Simulation summary

Crystal; Space group; System; Method; Substitutional energy [eV]
Co4 Ga1 Ge3 Y2; C222, no. 21; Sn_Ge (4-fold site), site fraction 1/9; r²SCAN; 0.73